First-principles data

epsilon-indium(II) selenide, sheet, 2 ML / PBE+D3(BJ) / cleavage energy: 0.32 J/m2
SnSb2Te4 (R-3m), sheet, thickness 1 layer / DFT (LDA) / cleavage energy: 0.40 J/m2
InGaSeTe (P3m1), sheet, 2 ML / PBE+D3(BJ) / cleavage energy: 0.34 J/m2
6H-lead diiodide, sheet, 2 ML / PBE+D3(BJ) / cleavage energy: 0.20 J/m2
SnSSe (Cm), sheet, 2 ML / PET-MAD-S 1.6+D3(BJ) (machine-learned potential) / cleavage energy: 0.30 J/m2
SnGeBi4Te8 (C2/m), sheet, 1 layer / rev-vdW-DF2 / cleavage energy: 0.33 J/m2
antimony(III) sulfide (Sb2S3) (R-3m), sheet, 2 ML / PBE+D3(BJ) / cleavage energy: 0.36 J/m2
Ga3Te2Se (Cm), sheet, thickness 1 layer / PBE+D3(BJ) / cleavage energy: 0.32 J/m2
molybdenum(IV) selenide (MoSe2) (P2_1/m), sheet, 3 ML / PBE+D3(BJ) / cleavage energy: 0.54 J/m2
InGaS2 (P-3m1), sheet, 3 ML / PBE+D3(BJ) / cleavage energy: 0.29 J/m2
BiSbTe3 (R-3m), sheet, 2 ML / r2SCAN+D4 / cleavage energy: 0.25 J/m2
3R-molybdenum(IV) sulfide (R3m), sheet, 4 ML / CHGNet 0.3.0+D3(BJ) (machine-learned potential) / cleavage energy: 0.47 J/m2